compound & space group & theory & result \\
\hline
Y2ZnIn & Fm-3m, cubic & r2SCAN meta-GGA & shortest Y–In bond length 3.18 angstrom; shortest Y–Zn bond length 3.18 angstrom \\
KNaTeO4 & P21/m, monoclinic & r2SCAN meta-GGA & shortest Te–O bond length 1.81 angstrom; shortest Na–O bond length 2.34 angstrom; shortest K–O bond length 2.62 angstrom \\
FeCo5Al4 & P4/mmm & r2SCAN meta-GGA & shortest Fe–Co bond length 2.43 angstrom; shortest Co–Al bond length 2.45 angstrom \\
PrNiGa2 & Cmmm, orthorhombic & r2SCAN meta-GGA & shortest Ni–Ga bond length 2.39 angstrom; shortest Pr–Ga bond length 3.19 angstrom \\
Cd2ZrF8·6H2O & C2/c, monoclinic & r2SCAN+rVV10 & shortest O–H bond length 0.98 angstrom; shortest H–F bond length 1.63 angstrom; shortest Zr–F bond length 2.10 angstrom; shortest Cd–O bond length 2.19 angstrom \\
SrCu12 & I4/mmm & r2SCAN meta-GGA & Cu–Cu nearest-neighbor distance 2.40 angstrom; shortest Sr–Cu bond length 3.05 angstrom \\
Ag3Cu4F12 & I4/mmm, tetragonal & r2SCAN meta-GGA & shortest Cu–F bond length 1.90 angstrom; shortest Ag–F bond length 2.48 angstrom \\
TiTaW6 & P4/mmm, tetragonal & r2SCAN meta-GGA & shortest Ti–W bond length 2.75 angstrom; W–W nearest-neighbor distance 2.75 angstrom; shortest Ta–W bond length 2.76 angstrom \\